{"formula": "tetragonal PSn", "xc": "r²SCAN", "shear elastic modulus [GPa]": 42.2, "Young modulus [GPa]": 105, "lateral contraction ratio ν": 0.24, "density [g cm⁻³]": 5.55, "bulk modulus [GPa]": 61.7, "elastic anisotropy (universal index)": 1.2, "measured": "density 5.68 g/cm³ (GeP type, tetragonal, high-pressure phase quenched to ambient, powder X-ray diffraction)"}
{"formula": "BiCl6Sc", "sg": "C2, no. 5", "xc": "r²SCAN+rVV10", "nearest-neighbour Sc–Cl distance [Å]": 2.49, "nearest-neighbour Bi–Cl distance [Å]": 2.71}
{"formula": "Cu2Al2TeS3", "sg": "C2", "xc": "r²SCAN", "electron effective mass in a direction tilted 6 degrees from the perpendicular to the ab plane [mₑ]": 0.27, "me*[010] [mₑ]": 0.29, "me* (6° from [100]) [mₑ]": 0.32}
{"formula": "Cs2Li2PaS4", "sg": "C2/m, no. 12", "xc": "r²SCAN+rVV10 shifted to the HSE06 gap", "calculated absorption onset relative to the band gap [eV]": 0.38, "direct-transition absorption onset at α = 10 × 10⁴ cm⁻¹ [eV]": 4.81, "absorption coefficient at 589 nm from direct transitions [per μm]": 0.36, "ideal PCE at 0.5 μm absorber thickness (direct transitions only) [%]": 8.2}
{"formula": "K2O12P4Yb", "sg": "I-4, no. 82", "xc": "r²SCAN", "E_above_hull [meV/atom]": 31, "cohesive energy of the solid [eV/atom]": 5.27, "density [g cm⁻³]": 3.51, "formation energy with SOC [eV/atom]": -2.560}
{"formula": "Ac2IRh2", "sg": "P-6m2, no. 187", "xc": "r²SCAN+rVV10", "reflectance at a wavelength of 450 nm [%]": 47, "reflectance at a wavelength of 550 nm [%]": 49, "reflectance at a wavelength of 633 nm [%]": 51, "reflectance at a wavelength of 650 nm [%]": 50}
{"formula": "Sc2RuCuGa4", "sg": "Amm2", "case": "99Ru Mössbauer spectrum", "xc": "r²SCAN", "Ru isomer shift relative to Ru metal [mm/s]": -0.29, "signed quadrupole coupling constant (QCC) of Ru [mm/s]": -0.20, "principal EFG component Vzz at the Ru site [×10²¹ V/m²]": -2.58, "Ru quadrupolar asymmetry parameter ηQ": 0.41}
{"formula": "CsMn4S8", "sg": "R-3m", "xc": "r²SCAN+rVV10", "current spin polarization [%]": -34}